{"compound": "Ti4InAlC2", "space_group": "P-6m2, hexagonal", "system": "sulfur atom occupying a carbon lattice site (S_C), 1 out of 8", "method": "PET-MAD-S 1.6 (machine-learned potential)", "substitution energy E_sub [eV]": -0.08}
{"compound": "CsCl-type AlRh", "system": "zinc atom occupying an aluminum lattice site (Zn_Al), 1 out of 16", "method": "DFT-PBE", "substitution energy E_sub [eV]": 0.83}
{"compound": "tantalum digermanide", "space_group": "P3212, trigonal", "system": "aluminum atom occupying a germanium lattice site (Al_Ge), 1 out of 18", "method": "DFT-PBEsol", "substitution energy E_sub [eV]": -0.20}
{"compound": "Ti2PdZn", "space_group": "P4mm, tetragonal", "system": "indium atom occupying a zinc lattice site (In_Zn), 1 out of 8", "method": "DFT-PBE", "substitution energy E_sub [eV]": 0.29}
{"compound": "LiFeP", "space_group": "P4/nmm", "system": "Mn substituting for Fe, 1 in 8", "method": "SCAN", "remark": "doubtful: it includes the strain energy of another functional's geometry", "substitution energy E_sub [eV]": -0.61}
{"compound": "Zr2GeSiO8", "space_group": "I-4, tetragonal", "system": "bismuth atom occupying a zirconium lattice site (Bi_Zr) (site 1 of 2), 1 out of 4", "method": "MACE-MPA-0 (machine-learned potential)", "substitution energy E_sub [eV]": 7.73}
{"compound": "MnTaSe2Te2", "space_group": "P-6m2, hexagonal", "system": "magnesium atom occupying a manganese lattice site (Mg_Mn), 1 out of 4", "method": "MACE-MPA-0 (machine-learned potential)", "remark": "not the ground state; doubtful: it includes the strain energy of another functional's geometry", "substitution energy E_sub [eV]": 0.03}
{"compound": "HfO2", "space_group": "P42/nmc", "system": "Cu substituting for Hf, 1 in 8", "method": "PET-OMat-S (machine-learned potential)", "substitution energy E_sub [eV]": 11.80}